Relaxed structures from a DFT study of these cases:
- an O vacancy with added F near the interface of orthorhombic HfO2(100) on amorphous SiO2
- an O vacancy near the interface of orthorhombic HfO2(100) on amorphous SiO2

They can include metastable forms and reference structures, such as a clean host or a free molecule. Learned potentials proposed many of the starting structures, and made any amorphous part.

A periodic cell (FHf50O174Si37, net moment 1 μB), relaxed in r2SCAN:
262
Lattice="11.2608 0 0 0.0512 11.2991 0 0 0 25.829" pbc="T T T"
O 9.639 7.973 -0.002
O 11.152 10.224 0.012
O 6.696 1.076 0.129
O 2.864 6.006 0.165
O 4.923 7.635 0.211
O 9.263 1.887 0.289
O 0.33 6.749 0.319
O 7.226 8.831 0.289
O 4.841 4.114 0.421
O 2.441 10.91 0.381
Hf 2.418 1.828 0.935
Hf 9.068 4.1 0.938
Hf 1.079 4.935 0.926
Hf 3.549 9.298 1.092
Hf 11.263 8.574 1.163
Hf 6.804 10.693 1.241
Hf 4.622 5.86 1.268
Hf 10.427 0.605 1.428
Hf 5.873 2.768 1.354
Hf 8.205 7.367 1.404
O 4.231 1.557 1.776
O 10.864 3.654 1.817
O 6.562 6.151 1.847
O 8.75 10.68 1.751
O 1.861 8.402 1.888
O 0.963 1.075 2.435
O 7.68 3.288 2.408
O 2.024 3.39 2.411
O 5.344 10.028 2.388
O 8.873 5.565 2.549
O 9.917 7.885 2.534
O 4.177 7.88 2.641
O 11.012 10.178 2.644
O 6.464 0.996 2.726
O 3.263 5.564 2.675
O 0.752 6.073 2.929
O 5.301 3.951 3.035
O 3.038 10.634 3.013
O 9.77 1.579 3.12
O 7.505 8.561 3.051
Hf 4.619 0.472 3.624
Hf 0.274 2.827 3.591
Hf 7.034 5.054 3.608
Hf 2.444 7.287 3.603
Hf 9.252 9.657 3.702
Hf 7.91 1.752 4.04
Hf 3.42 4.033 4.003
Hf 10.301 6.255 3.971
Hf 5.646 8.534 3.962
Hf 1.271 10.825 3.952
O 3.495 1.936 4.44
O 10.326 4.203 4.493
O 5.826 6.478 4.459
O 1.255 8.726 4.499
O 8.038 10.988 4.541
O 0.537 1.281 4.996
O 7.268 3.526 5.042
O 9.527 8.046 5.018
O 5.083 10.267 4.995
O 8.459 5.749 5.132
O 2.723 5.791 5.112
O 1.676 3.527 5.202
O 3.924 8.016 5.212
O 10.705 10.33 5.214
O 6.181 1.25 5.365
O 9.159 2.015 5.733
O 4.608 4.202 5.713
O 0.133 6.491 5.73
O 2.46 11.052 5.696
O 6.897 8.719 5.878
Hf 0.062 8.587 6.237
Hf 2.317 1.804 6.262
Hf 9.093 4.029 6.264
Hf 4.54 6.284 6.253
Hf 6.875 10.793 6.423
Hf 8.099 7.237 6.471
Hf 3.596 9.614 6.547
Hf 10.397 0.663 6.565
Hf 5.846 2.868 6.649
Hf 1.352 5.106 6.648
O 6.391 5.94 6.961
O 10.919 3.906 7.135
O 1.905 8.45 7.099
O 8.806 10.875 7.065
O 4.108 1.75 7.18
O 0.872 1.163 7.61
O 9.715 8.018 7.609
O 5.207 10.282 7.564
O 7.625 3.41 7.71
O 3.133 5.64 7.685
O 8.828 5.608 7.748
O 4.291 7.924 7.816
O 11.105 10.173 7.761
O 1.988 3.402 7.925
O 6.506 1.139 7.973
O 0.723 6.267 8.324
O 9.752 1.74 8.436
O 5.239 3.9 8.441
O 3.025 10.764 8.367
F 7.337 7.516 8.495
O 7.288 9.772 8.517
Hf 2.494 7.407 8.846
Hf 9.317 9.801 8.827
Hf 4.695 0.635 8.916
Hf 0.187 2.891 8.941
Hf 6.898 5.242 8.864
Hf 10.134 6.43 9.155
Hf 1.239 10.829 9.159
Hf 7.889 1.967 9.32
Hf 3.421 4.039 9.337
Hf 5.629 8.671 9.31
O 1.197 8.745 9.636
O 5.508 6.468 9.666
O 10.273 4.355 9.81
O 8.213 11.23 9.942
O 3.48 1.944 9.953
O 0.603 1.253 10.138
O 2.675 5.833 10.245
O 9.521 8.2 10.178
O 5.089 10.446 10.25
O 10.667 10.395 10.341
O 7.257 3.733 10.383
O 8.375 5.966 10.367
O 3.855 8.191 10.507
O 6.15 1.464 10.605
O 1.586 3.55 10.618
O 11.218 6.574 11
O 6.883 8.868 10.98
O 9.099 2.206 11.139
O 4.576 4.259 11.082
O 2.237 10.836 11.127
Hf 4.41 6.372 11.434
Hf 0.128 8.655 11.409
Hf 2.175 1.592 11.506
Hf 8.997 4.279 11.466
Hf 6.687 10.932 11.637
Hf 10.006 0.457 11.689
Hf 1.203 5.282 11.825
Hf 8.198 7.55 11.815
Hf 5.888 3.047 12.09
O 6.342 6.329 12.127
O 1.811 8.216 12.271
Hf 3.341 9.491 12.28
O 10.806 3.99 12.492
O 8.451 11.035 12.506
O 0.3 1.497 12.649
O 2.978 5.793 12.82
O 9.864 8.181 12.848
O 3.489 1.028 12.931
O 10.978 10.305 12.919
O 8.754 5.802 12.952
O 6.104 1.258 13.108
O 4.595 7.724 13.145
O 5.168 10.357 13.063
O 1.908 3.294 13.241
O 7.467 3.788 13.197
Si 0.293 2.908 13.416
Si 6.077 7.198 13.543
O 7.277 8.232 13.534
O 4.56 3.42 13.605
Si 4.795 0.52 13.759
O 0.772 5.845 13.764
Si 10.315 9.266 13.992
Si 7.803 5.139 14.116
O 2.711 9.859 14.149
Si 2.255 6.11 14.309
Si 3.168 3.51 14.374
O 6.46 5.978 14.591
O 0.317 8.701 14.81
O 11.016 2.737 14.88
O 9.182 9.61 15.096
O 2.87 4.88 15.17
O 2.546 7.429 15.168
Si 1.891 8.914 15.152
O 4.76 0.681 15.386
O 8.7 4.978 15.447
O 2.836 2.338 15.452
O 0.391 0.309 15.943
Si 11.042 1.779 16.18
Si 4.082 1.828 16.345
O 9.497 7.355 16.407
O 5.013 3.167 16.514
O 9.486 1.574 16.57
Si 9.193 8.944 16.591
Si 9.397 5.769 16.689
O 1.82 9.523 16.673
O 10.793 5.015 17.034
Si 0.586 10.469 17.116
O 0.564 2.623 17.315
O 7.465 3.097 17.252
O 7.769 9.144 17.391
O 10.433 9.674 17.364
Si 6.01 3.596 17.712
Si 8.654 2.182 17.811
O 3.666 1.387 17.855
Si 11.05 3.809 18.102
O 6.068 5.168 18.127
O 8.608 5.572 18.07
O 0.921 11.291 18.472
O 8.002 0.965 18.634
O 9.687 3.103 18.669
Si 7.061 8.907 18.86
O 5.556 2.753 19.014
Si 7.32 5.809 18.977
O 5.446 9.049 19.149
Si 4.252 1.85 19.315
O 0.674 4.314 19.327
O 7.302 7.379 19.276
O 1.275 6.892 19.669
Si 8.412 0.097 19.929
O 7.779 9.94 19.876
Si 0.33 10.936 19.933
O 10.043 11.275 20
O 4.725 0.543 20.113
O 0.528 9.355 20.067
O 3.293 2.661 20.361
O 7.47 5.061 20.395
Si 1.164 5.427 20.354
O 3.073 8.733 20.39
Si 1.541 8.226 20.555
Si 4.682 8.78 20.578
O 2.632 5.1 20.911
O 0.99 0.467 21.104
O 7.964 0.906 21.228
O 5.084 4.365 21.163
O 5.18 7.424 21.319
Si 3.576 3.905 21.4
O 0.178 5.509 21.641
Si 4.694 0.177 21.695
Si 6.581 4.623 21.668
O 5.079 9.907 21.678
O 1.079 7.924 22.084
O 3.263 0.427 22.336
O 7.22 3.27 22.252
Si 7.232 1.674 22.405
Si 1.694 0.669 22.526
O 5.74 1.074 22.537
O 6.489 5.768 22.813
Si 0.45 6.605 22.809
Si 5.453 7.016 22.867
O 3.404 3.667 23.001
O 1.408 2.148 23.12
O 4.072 6.687 23.627
O 1.234 10.89 23.635
O 10.347 6.756 23.654
O 6.169 8.21 23.725
O 8.092 1.398 23.753
O 1.604 6.186 23.845
Si 2.535 2.844 24.099
Si 2.808 6.946 24.644
O 3.327 1.724 24.932
O 2.626 8.472 25.146
Si 7.899 1.916 25.244
Si 10.135 6.423 25.24
Si 5.862 8.668 25.227
Si 1.142 11.067 25.221
O 1.888 3.569 25.457
O 10.628 4.766 25.484
O 7.409 3.416 25.6
O 5.192 10.096 25.602
O 0.589 1.235 25.747
O 8.593 5.879 25.789

A periodic cell (FHf50O174Si37, charge +1), relaxed in r2SCAN:
262
Lattice="11.2608 0 0 0.0512 11.2991 0 0 0 25.829" pbc="T T T"
O 11.165 10.224 0.026
O 6.714 1.071 0.121
O 2.871 6.008 0.156
O 4.932 7.645 0.207
O 9.279 1.891 0.289
O 0.336 6.747 0.326
O 7.238 8.831 0.261
O 4.862 4.122 0.408
O 2.454 10.906 0.386
Hf 2.417 1.825 0.924
Hf 9.092 4.096 0.928
Hf 1.093 4.938 0.927
Hf 3.553 9.273 1.061
Hf 11.261 8.57 1.168
Hf 6.816 10.683 1.228
Hf 5.895 2.776 1.333
Hf 4.628 5.862 1.254
Hf 10.438 0.603 1.419
Hf 8.211 7.369 1.383
O 8.769 10.683 1.744
O 4.236 1.58 1.773
O 10.879 3.663 1.831
O 6.567 6.165 1.846
O 1.858 8.404 1.886
O 0.96 1.078 2.441
O 7.695 3.298 2.402
O 2.027 3.374 2.433
O 5.337 10.032 2.374
O 9.912 7.89 2.545
O 3.247 5.542 2.641
O 8.879 5.571 2.555
O 4.16 7.865 2.636
O 6.488 0.998 2.705
O 11.022 10.178 2.665
O 0.741 6.089 2.943
O 5.313 3.945 3.029
O 7.51 8.595 2.998
O 3.034 10.662 3.042
O 9.783 1.59 3.121
Hf 4.614 0.507 3.574
Hf 0.274 2.823 3.609
Hf 7.064 5.061 3.602
Hf 2.42 7.265 3.578
Hf 9.259 9.656 3.695
Hf 5.668 8.525 3.917
Hf 7.936 1.786 4.005
Hf 3.418 4.008 3.968
Hf 10.276 6.263 3.994
Hf 1.268 10.843 3.962
O 5.829 6.451 4.436
O 3.48 1.919 4.466
O 10.308 4.206 4.5
O 1.314 8.752 4.514
O 8.072 11.032 4.529
O 0.536 1.272 5.016
O 7.293 3.545 5.039
O 9.554 8.07 5.045
O 5.057 10.285 4.968
O 2.75 5.761 5.08
O 1.689 3.518 5.234
O 8.445 5.804 5.192
O 3.99 7.973 5.239
O 10.699 10.324 5.232
O 6.162 1.27 5.301
O 4.678 4.203 5.681
O 0.164 6.483 5.721
O 6.908 8.771 5.684
O 9.14 2.024 5.754
O 2.462 11.035 5.774
Hf 4.602 6.187 6.177
Hf 0.087 8.569 6.239
Hf 2.332 1.802 6.317
Hf 9.094 4.079 6.276
Hf 6.815 10.826 6.276
Hf 3.627 9.588 6.427
Hf 10.334 0.626 6.57
Hf 5.901 2.863 6.637
Hf 1.389 5.124 6.644
Hf 8.1 7.394 6.572
O 1.966 8.262 7.029
O 6.396 6.207 7.094
O 8.646 10.776 7.138
O 4.183 1.801 7.188
O 10.916 3.967 7.15
O 0.799 1.158 7.576
O 9.863 7.932 7.634
O 5.263 10.25 7.621
O 7.644 3.453 7.708
O 3.189 5.683 7.686
O 8.744 5.689 7.829
F 4.356 7.902 7.801
O 11.001 10.155 7.779
O 6.602 1.162 7.919
O 2.022 3.385 7.919
O 7.472 8.587 8.308
O 2.813 10.007 8.334
O 9.763 1.734 8.417
O 5.265 3.946 8.416
O 0.763 6.179 8.383
O 2.958 0.118 8.638
Hf 9.172 9.716 8.85
Hf 0.2 2.907 8.921
Hf 6.92 5.227 8.906
Hf 2.403 7.421 8.884
Hf 4.885 0.815 9.007
Hf 10.158 6.425 9.189
Hf 1.085 10.786 9.2
Hf 7.977 1.961 9.335
Hf 3.433 4.078 9.347
Hf 5.713 8.754 9.35
O 1.024 8.637 9.623
O 5.68 6.654 9.651
O 10.247 4.331 9.803
O 8.222 11.227 9.938
O 0.599 1.274 10.122
O 3.611 2.063 10.074
O 9.518 8.171 10.237
O 5.143 10.529 10.23
O 2.701 5.857 10.251
O 7.294 3.735 10.388
O 8.37 5.98 10.385
O 3.852 8.227 10.443
O 10.634 10.366 10.358
O 6.209 1.51 10.586
O 1.602 3.563 10.596
O 4.675 4.392 11.023
O 6.945 8.959 10.959
O 11.2 6.528 11.056
O 2.151 10.788 11.13
O 9.113 2.216 11.164
Hf 4.422 6.456 11.412
Hf 2.164 1.565 11.484
Hf 9.016 4.291 11.486
Hf 0.103 8.631 11.466
Hf 9.964 0.439 11.7
Hf 6.722 10.977 11.667
Hf 8.2 7.55 11.843
Hf 1.23 5.271 11.853
Hf 5.886 3.097 12.073
O 6.343 6.389 12.13
O 1.831 8.197 12.249
Hf 3.306 9.535 12.329
O 10.817 3.988 12.504
O 0.296 1.48 12.623
O 8.441 11.073 12.592
O 3.025 5.802 12.817
O 3.433 0.914 12.923
O 9.854 8.164 12.895
O 10.962 10.288 12.936
O 8.743 5.81 12.971
O 6.054 1.287 13.064
O 4.585 7.771 13.128
O 5.193 10.354 13.059
O 1.901 3.277 13.229
O 7.433 3.815 13.204
Si 0.287 2.878 13.411
O 4.51 3.388 13.529
O 7.262 8.28 13.531
Si 6.064 7.244 13.551
Si 4.782 0.512 13.748
O 0.815 5.838 13.776
Si 10.312 9.261 14.031
Si 7.778 5.161 14.134
O 2.692 9.848 14.183
Si 2.3 6.106 14.312
Si 3.156 3.491 14.365
O 6.436 6.015 14.588
O 0.324 8.675 14.82
O 11.01 2.694 14.87
O 9.184 9.611 15.129
O 2.905 4.865 15.162
O 2.574 7.42 15.183
Si 1.889 8.89 15.193
O 4.767 0.681 15.369
O 2.838 2.317 15.436
O 8.662 4.987 15.464
O 0.391 0.28 15.959
Si 11.034 1.749 16.185
Si 4.087 1.822 16.34
O 9.496 7.348 16.414
O 5.013 3.166 16.491
O 9.477 1.545 16.567
Si 9.191 8.934 16.622
Si 9.39 5.763 16.703
O 1.815 9.494 16.707
O 10.78 4.99 17.015
Si 0.586 10.452 17.145
O 7.462 3.086 17.232
O 0.556 2.606 17.307
O 7.764 9.134 17.409
O 10.436 9.656 17.392
Si 6.01 3.598 17.694
O 3.675 1.379 17.847
Si 8.64 2.164 17.801
Si 11.038 3.791 18.093
O 6.078 5.171 18.103
O 8.62 5.574 18.094
O 0.931 11.278 18.493
O 7.974 0.953 18.624
O 9.675 3.083 18.657
Si 7.049 8.901 18.875
O 5.547 2.767 18.998
Si 7.316 5.804 18.981
O 5.433 9.049 19.145
Si 4.254 1.853 19.309
O 0.657 4.305 19.317
O 7.286 7.371 19.29
O 1.242 6.888 19.659
Si 8.395 0.096 19.923
O 7.764 9.937 19.89
Si 0.312 10.932 19.947
O 10.027 11.282 19.976
O 4.745 0.558 20.117
O 0.496 9.351 20.093
O 3.282 2.661 20.345
Si 1.146 5.421 20.341
O 7.457 5.04 20.391
O 3.05 8.726 20.363
Si 1.522 8.219 20.547
Si 4.657 8.776 20.565
O 2.618 5.1 20.896
O 0.958 0.467 21.122
O 7.96 0.919 21.218
O 5.069 4.363 21.16
O 5.156 7.42 21.305
Si 3.56 3.905 21.385
O 0.169 5.494 21.637
Si 4.69 0.177 21.694
Si 6.567 4.613 21.666
O 5.037 9.9 21.675
O 1.09 7.905 22.084
O 3.257 0.459 22.322
O 7.192 3.263 22.268
Si 7.228 1.667 22.405
Si 1.687 0.67 22.528
O 5.748 1.041 22.557
O 6.481 5.769 22.803
Si 0.449 6.59 22.8
Si 5.445 7.015 22.848
O 3.384 3.667 22.99
O 1.391 2.14 23.14
O 4.069 6.686 23.621
O 1.253 10.877 23.639
O 8.111 1.397 23.745
O 10.35 6.75 23.652
O 6.164 8.211 23.705
O 1.597 6.17 23.847
Si 2.531 2.842 24.095
Si 2.804 6.938 24.627
O 3.33 1.727 24.932
O 2.627 8.465 25.14
Si 7.917 1.912 25.234
Si 10.149 6.418 25.235
Si 5.87 8.672 25.204
Si 1.157 11.057 25.221
O 1.896 3.564 25.469
O 10.647 4.762 25.484
O 7.425 3.411 25.6
O 5.199 10.097 25.592
O 0.6 1.227 25.747
O 8.609 5.873 25.789
O 9.65 7.971 25.824

A periodic cell (FHf50O174Si37, charge +2, net moment 1 μB), relaxed in r2SCAN:
262
Lattice="11.2608 0 0 0.0512 11.2991 0 0 0 25.829" pbc="T T T"
O 2.821 6.016 0.038
O 11.149 10.24 0.009
O 6.716 1.111 0.114
O 4.703 7.796 0.193
O 9.274 1.936 0.304
O 0.327 6.755 0.293
O 7.139 8.825 0.283
O 2.446 10.858 0.334
O 4.848 4.21 0.439
Hf 2.422 1.855 0.941
Hf 9.061 4.135 0.942
Hf 1.057 4.943 0.936
Hf 11.274 8.58 1.149
Hf 4.577 5.985 1.212
Hf 6.833 10.74 1.229
Hf 5.877 2.831 1.327
Hf 3.645 9.512 1.328
Hf 10.448 0.627 1.404
Hf 8.192 7.408 1.387
O 1.944 8.42 1.74
O 8.774 10.703 1.712
O 4.245 1.589 1.781
O 10.857 3.715 1.851
O 6.5 6.24 1.855
O 0.974 1.104 2.444
O 7.675 3.347 2.398
O 2.022 3.413 2.429
O 5.382 10.092 2.447
O 9.916 7.918 2.528
O 3.221 5.589 2.58
O 8.829 5.624 2.573
O 11.027 10.202 2.634
O 6.504 1.044 2.684
O 4.189 7.915 2.698
O 0.728 6.137 2.919
O 7.513 8.615 3.022
O 3.06 10.686 3.012
O 9.796 1.621 3.103
O 5.307 3.955 3.068
Hf 4.674 0.566 3.634
Hf 0.278 2.866 3.609
Hf 7.013 5.123 3.624
Hf 2.423 7.312 3.58
Hf 9.266 9.686 3.674
Hf 7.964 1.829 3.972
Hf 3.432 4.07 3.97
Hf 10.273 6.298 3.988
Hf 5.679 8.549 4.012
Hf 1.257 10.872 3.97
O 3.487 1.98 4.431
O 1.259 8.764 4.427
O 10.297 4.244 4.516
O 5.801 6.491 4.528
O 8.088 11.068 4.5
O 0.508 1.315 5.013
O 7.281 3.573 5.017
O 2.768 5.817 5.044
O 9.566 8.114 5.031
O 5.058 10.322 5.027
O 6.16 1.279 5.213
O 1.68 3.558 5.197
O 8.432 5.841 5.221
O 10.709 10.369 5.216
O 3.912 8.067 5.257
O 0.192 6.55 5.695
O 6.951 8.798 5.704
O 2.422 11.026 5.702
O 9.096 2.039 5.76
O 4.65 4.251 5.755
Hf 0.133 8.647 6.239
Hf 2.293 1.797 6.263
Hf 9.043 4.09 6.282
Hf 4.446 6.332 6.265
Hf 6.852 10.858 6.274
Hf 5.842 2.798 6.525
Hf 10.326 0.645 6.592
Hf 1.305 5.119 6.624
Hf 8.236 7.491 6.559
Hf 3.661 9.678 6.62
O 4.13 1.504 7.037
F 6.446 6.318 7.061
O 1.939 8.543 7.114
O 8.673 10.756 7.125
O 10.866 3.97 7.157
O 0.828 1.148 7.578
O 3.012 5.727 7.587
O 9.948 7.971 7.621
O 7.478 3.546 7.696
O 5.435 10.199 7.656
O 8.759 5.746 7.816
O 4.314 7.914 7.824
O 11.015 10.211 7.792
O 6.56 1.144 7.872
O 1.978 3.371 7.914
O 4.918 3.286 8.349
O 0.754 6.234 8.349
O 7.551 8.509 8.315
O 9.707 1.781 8.387
O 3.084 10.747 8.392
O 5.147 4.715 8.529
Hf 4.74 0.666 8.924
Hf 0.159 2.878 8.933
Hf 2.51 7.414 8.857
Hf 9.213 9.726 8.877
Hf 7.106 5.292 9.028
Hf 1.227 10.799 9.14
Hf 10.225 6.438 9.205
Hf 7.885 1.944 9.327
Hf 5.717 8.71 9.287
Hf 3.292 3.958 9.467
O 1.193 8.729 9.621
O 5.824 6.67 9.696
O 10.259 4.341 9.814
O 8.229 11.245 9.906
O 3.439 1.87 10.004
O 0.603 1.235 10.096
O 2.721 5.842 10.246
O 9.587 8.17 10.223
O 5.138 10.471 10.235
O 10.67 10.365 10.337
O 7.283 3.758 10.377
O 8.457 5.987 10.451
O 3.902 8.17 10.476
O 6.157 1.491 10.567
O 1.577 3.546 10.637
O 7.004 8.958 10.949
O 11.274 6.56 11.031
O 9.091 2.213 11.142
O 4.614 4.26 11.069
O 2.193 10.774 11.132
Hf 4.465 6.391 11.407
Hf 0.165 8.67 11.433
Hf 2.146 1.492 11.548
Hf 9.04 4.266 11.534
Hf 6.716 10.951 11.638
Hf 9.964 0.425 11.667
Hf 1.249 5.297 11.885
Hf 8.234 7.579 11.871
Hf 5.89 3.05 12.126
O 6.376 6.334 12.145
O 1.86 8.176 12.259
Hf 3.369 9.468 12.301
O 10.835 3.999 12.528
O 8.454 11.03 12.548
O 0.274 1.49 12.607
O 3.061 5.779 12.829
O 3.479 0.943 12.943
O 9.909 8.174 12.876
O 11.002 10.302 12.916
O 8.771 5.805 12.999
O 6.091 1.254 13.088
O 4.618 7.731 13.111
O 5.214 10.334 13.055
O 7.473 3.795 13.201
O 1.911 3.256 13.266
Si 0.295 2.873 13.429
O 4.549 3.374 13.591
Si 6.088 7.201 13.558
O 7.279 8.247 13.551
Si 4.811 0.48 13.769
O 0.85 5.844 13.795
Si 10.369 9.267 14.018
Si 7.801 5.141 14.147
O 2.757 9.832 14.158
Si 2.342 6.094 14.331
Si 3.174 3.467 14.398
O 6.451 5.98 14.603
O 0.382 8.68 14.801
O 10.991 2.645 14.87
O 9.241 9.611 15.118
O 2.921 4.847 15.185
O 2.632 7.413 15.18
Si 1.948 8.886 15.175
O 4.789 0.651 15.389
O 2.859 2.291 15.465
O 8.675 4.949 15.478
O 0.408 0.239 15.975
Si 11.037 1.702 16.188
Si 4.116 1.799 16.359
O 9.506 7.329 16.376
O 5.044 3.142 16.495
O 9.487 1.5 16.596
Si 9.227 8.918 16.605
Si 9.414 5.749 16.692
O 1.874 9.479 16.692
O 10.808 4.975 16.98
O 7.49 3.08 17.246
Si 0.628 10.403 17.15
O 0.577 2.569 17.288
O 7.804 9.143 17.393
O 10.486 9.595 17.395
Si 6.038 3.6 17.691
Si 8.665 2.159 17.82
O 3.707 1.376 17.872
Si 11.075 3.775 18.053
O 6.111 5.179 18.068
O 8.664 5.579 18.098
O 0.983 11.187 18.52
O 9.716 3.087 18.65
O 7.985 0.974 18.667
Si 7.079 8.913 18.855
O 5.562 2.805 19.016
Si 7.34 5.813 18.955
O 5.461 9.082 19.131
O 0.744 4.304 19.233
Si 4.281 1.875 19.326
O 7.295 7.379 19.261
O 1.298 6.906 19.647
Si 8.423 0.091 19.94
O 7.796 9.932 19.887
Si 0.34 10.911 19.974
O 10.058 11.275 19.967
O 4.778 0.588 20.142
Si 1.134 5.423 20.286
O 0.512 9.344 20.258
O 3.307 2.68 20.366
O 7.459 5.053 20.371
O 3.081 8.743 20.393
Si 1.57 8.198 20.593
Si 4.694 8.808 20.551
O 2.543 5.081 20.98
O 0.985 0.51 21.109
O 5.047 4.45 21.169
O 7.995 0.89 21.255
O 5.202 7.448 21.282
Si 3.56 3.923 21.407
O 0.025 5.51 21.481
Si 6.568 4.637 21.643
Si 4.715 0.192 21.71
O 5.071 9.918 21.677
O 1.196 7.767 22.133
O 7.17 3.269 22.229
O 3.277 0.456 22.345
Si 7.245 1.678 22.403
Si 1.706 0.688 22.518
O 5.772 1.042 22.589
Si 0.39 6.466 22.728
O 6.524 5.798 22.792
Si 5.455 7.013 22.813
O 3.439 3.649 23.017
O 1.414 2.151 23.155
O 4.046 6.577 23.497
O 10.349 6.728 23.637
O 1.25 10.889 23.623
O 8.135 1.456 23.75
O 1.525 5.804 23.69
O 6.04 8.225 23.748
Si 2.551 2.847 24.109
Si 2.709 6.657 24.383
O 2.272 8.224 24.763
O 3.347 1.74 24.965
Si 7.919 1.958 25.234
Si 10.128 6.434 25.227
Si 5.757 8.737 25.232
Si 1.14 11.072 25.203
O 1.903 3.568 25.492
O 10.616 4.773 25.493
O 7.407 3.452 25.604
O 5.162 10.192 25.664
O 0.61 1.241 25.751
O 8.586 5.905 25.798
O 9.64 7.997 25.815
